Calculated properties

## Nb3CrMn2 [P4/mmm]
r2SCAN results
reflectance at 450 nm: 61 %
reflectance at 550 nm: 61 %
reflectance at 633 nm: 59 %
reflectance at 650 nm: 59 %

## BaRuSb₂ [Cmcm, orthorhombic]
r2SCAN+rVV10 results
reflectance at 450 nm: 40 %
reflectance at 550 nm: 42 %
reflectance at 633 nm: 41 %
reflectance at 650 nm: 42 %

## SrRh₄As₃ [P4/mmm, tetragonal]
r2SCAN results
reflectance at 450 nm: 50 %
reflectance at 550 nm: 51 %
reflectance at 633 nm: 55 %
reflectance at 650 nm: 55 %

## Mg₄IrPtSn₂ [P6̄m2, hexagonal]
r2SCAN results
reflectance at 450 nm: 44 %
reflectance at 550 nm: 46 %
reflectance at 633 nm: 52 %
reflectance at 650 nm: 52 %

## CaLa₄Ag₅ [P4/mmm, tetragonal]
r2SCAN results
reflectance at 450 nm: 44 %
reflectance at 550 nm: 52 %
reflectance at 633 nm: 52 %
reflectance at 650 nm: 53 %

## SrGaSi [P-6m2]
r2SCAN results
reflectance at 450 nm: 46 %
reflectance at 550 nm: 37 %
reflectance at 633 nm: 30 %
reflectance at 650 nm: 31 %

## TiNi₆In [P4/mmm, tetragonal]
r2SCAN results
reflectance at 450 nm: 61 %
reflectance at 550 nm: 64 %
reflectance at 633 nm: 70 %
reflectance at 650 nm: 71 %

## ErNiSi₂ [Cmcm, orthorhombic]
r2SCAN results
reflectance at 450 nm: 46 %
reflectance at 550 nm: 50 %
reflectance at 633 nm: 47 %
reflectance at 650 nm: 46 %